First-principles data

Hf6Zr2CN7 (space group Pmmm), neutral V_Zr (next to 2 C and 4 N), 32-atom supercell, elemental reference states by LDA (remark: doubtful: it includes the strain energy of another functional's geometry) => E_form 4.86 eV
yttrium lutetium niobium oxide YLuNb2O8 (space group P2), neutral V_Nb (site 2 of 2), 24-atom supercell, elemental reference states by LAK (remark: doubtful: it includes the strain energy of another functional's geometry) => E_form 16.80 eV
TaNb4CN4 (space group I4mm), neutral V_Nb (site 1 of 4), 50-atom supercell, elemental reference states by r²SCAN-L (remark: doubtful: it includes the strain energy of another functional's geometry) => E_form 0.78 eV
ScTiPd2 (space group P4/mmm), neutral Pd vacancy, 32-atom cell, from the pure elements by PBEsol => E_form 2.11 eV
hafnium tantalum vanadium carbide HfTa2VC3 (space group R3m), neutral v_Ta (site 1 of 2), 28-atom supercell, elemental reference states by PET-OMat-S (machine-learned potential) => E_form 4.58 eV
tantalum niobium tungsten carbide TaNb3W2C3 (space group P3m1), neutral Ta_W (site 1 of 2), 36-atom supercell, elemental reference states by SevenNet-l3i5 (machine-learned potential) => E_form -1.02 eV
intermetallic Nb5W2 (space group I4/mmm), neutral V_Nb (site 2 of 3), supercell size: 35 atoms, chemical potential limit: W-rich by PBEsol => E_form 3.92 eV
Ga2PAs (space group P21/m), neutral P vacancy, 32-atom cell, from the pure elements by PBEsol => E_form 2.06 eV
hafnium cobalt nickel silicide Hf3Co2NiSi3 (space group P3m1), neutral V_Hf (next to 3 Co, 1 Ni and 6 Si), 36-atom supercell, elemental reference states by PET-OMat-S (machine-learned potential) => E_form 2.60 eV
PbTiO3 (lead titanate) (space group P21/m), neutral V_O (1-fold site), 30-atom supercell, elemental reference states by PBEsol (remark: doubtful: it relaxed to a cell whose proportions differ from the given one's by over 8%) => E_form 4.79 eV
barium magnesium fluoride Ba2MgF6 (space group P-3m1), neutral Li_i, 27-atom supercell, elemental reference states by HSE06 (remark: doubtful: it includes the strain energy of another functional's geometry) => E_form 2.25 eV
scandium nickel aluminum oxide ScNiAlO4 (space group Imma), neutral Sc_Ni, 28-atom supercell, elemental reference states by N12 (remark: not the ground state; doubtful: it includes the strain energy of another functional's geometry) => E_form -5.81 eV
scandium cobalt silicide Sc2Co2Si (space group C2/m), neutral V_Sc, 35-atom supercell, elemental reference states by MACE-MPA-0 (machine-learned potential) => E_form 3.13 eV
intermetallic MnFe3Co (space group I4mm), neutral V_Fe (next to 4 Co and 4 Fe), 25-atom supercell, elemental reference states by PET-OMat-S (machine-learned potential) => E_form 2.07 eV
tantalum telluride TaTe5 (space group Cmcm), neutral Ta_Te (2-fold site), supercell size: 36 atoms, chemical potential limit: Ta-rich by HSE06+D3(BJ) (remark: doubtful: it includes the strain energy of another functional's geometry) => E_form 1.46 eV
Zn4S2SeTe (space group P3m1), neutral V_Te (site 1 of 2), 48-atom supercell, elemental reference states by LDA (remark: doubtful: it includes the strain energy of another functional's geometry) => E_form 2.56 eV